| crystal | system | theory | remark | result |
|---|---|---|---|---|
| amorphous SiO<sub>2</sub> slab terminated with OH at an areal density of 4.1 nm⁻² | etch step (*O)2SiF2 + Cl2(g) → (*O)SiClF2 + *OCl (Cl2 breaking the Si-O back bond; once the site has reacted with 1 HF), at the Si that starts bonded to F at 1.57, F at 1.58, O at 1.61 and O at 1.61 Å, whose 1.61 Å bond breaks, 1.45 nm² cell | transition-state theory on HSE06-D3(BJ)//r2SCAN+rVV10 with a ωB97M-V cluster correction | r2SCAN+rVV10 missed its lab check on barriers; a lower path may exist; one patch of a glass that a learned potential made; one site of one small amorphous model; the surface is metastable, as it has a lower form | log10(r/s⁻¹) for barrier crossing per vacant site from the gas at 1 Torr and 25 °C -51.7; log10(r/s⁻¹) for barrier crossing per vacant site from the gas at 1 Torr and 250 °C -28.7; log10(r/s⁻¹) for barrier crossing per vacant site from the gas at 1 Torr and 600 °C -16.2; log10 k (k in s⁻¹, reaction from the adsorbed state, 25 °C) -47.2; log10 k (k in s⁻¹, reaction from the adsorbed state, 250 °C) -22.0; log10 k (k in s⁻¹, reaction from the adsorbed state, 600 °C) -8.6 |
| TiF<sub>4</sub> adsorbed on C49 TiSi<sub>2</sub>(021) with Si termination (a < c < b setting) | - | rev-vdW-DF2 | this method missed its lab check on binding energies | adsorption free energy in the harmonic approximation at 200 °C and 10 Pa 0.83 eV; adsorption free energy in the harmonic approximation at 300 °C and 10 Pa 1.04 eV; adsorption free energy in the harmonic approximation at 400 °C and 10 Pa 1.26 eV |
| the gas-phase ion-pair formation e⁻ + MoO2(OH)2 → MoO2(OH)⁺ + OH⁻ + e⁻ | - | r2SCAN-D4//ωB97X-D3(BJ) | not checked against measurements | thermodynamic energy threshold E<sub>thr</sub> at 0 K 11.94 eV |
| K atom inserted into amorphous Si<sub>3</sub>N<sub>4</sub> | charge +1, Fermi level at mid-gap, mean over cells' lowest sites | r2SCAN | not checked against measurements; a learned potential made the glass; the guest binds to a flaw of the glass in some cells; the glass settled further in some cells | heat of solution relative to bulk K -0.66 eV; solution energy (atomic K reference) -1.51 eV |
| gas-phase dissociative electron attachment e⁻ + AlMe(NH2)2 → Al(NH2)2 + CH3⁻ | - | r2SCAN-D4//ωB97X-D3(BJ) | not checked against measurements | thermodynamic energy threshold E<sub>thr</sub> at 0 K 3.48 eV |
| m-phase ZrO<sub>2</sub> (P21/c) containing lanthanum at 6.25% and molybdenum at 3.12% of all cations | stress-free, one quasi-random Zr29La2MoO64 cell | PBEsol | not checked against measurements | shortest lattice parameter of the pseudocubic cell 5.162 Å; middle pseudocubic lattice parameter 5.240 Å; pseudocubic long-axis length 5.323 Å |
| N₂H₄* → NH₂NH* + H* on Mo(110) already carrying 6.2 × 10¹⁴ Br adatoms/cm² | in-plane cell area 1.12 nm² | r2SCAN+rVV10//rev-vdW-DF2 | the same calculation in rev-vdW-DF2 missed its lab check on clean surfaces' barriers | barrier height from the adsorbed reactant to the transition state 0.79 eV; reverse barrier height, E<sub>b</sub>,rev, from products at infinite separation on the surface 1.88 eV; transition-state energy relative to that on the clean surface, both referenced to the gas phase 0.44 eV |
| Pca21 Y:ZrO<sub>2</sub> (6.25% Y on the cation sublattice, 1.56% compensating V_O on the O sublattice, dopants filling adjacent (001) cation planes in sequence) | stress-free, Zr30Y2O63 cell | r2SCAN | - | ⟨ε^S⟩, static relative permittivity 28.9; mean electronic dielectric constant 4.95; low-frequency dielectric constant along [100], the long axis, at constant strain 22.1; κ along b (static, fixed strain) 30.0; ε<sub>33</sub>^S (static, polar axis c) 34.7 |